Computed values

Task: estimate the DFT-r2SCAN result for LiNi2Sn (Fm-3m).
Answer: mass density 7.69 g cm⁻³, ΔE vs. competing phases 20 meV atom⁻¹, E$_{coh}$ 3.76 eV/atom and density of states at the Fermi level 0.57 per eV per atom

Q: What does DFT-r2SCAN give for SrZnGaP$_2$ (R-3m, rhombohedral)?
A: The hole effective mass in the heaviest direction is 0.661 m₀, the splitting between the top two valence bands at the VBM is 0.59 eV and the larger of the average electron and hole effective masses is 0.37 m₀.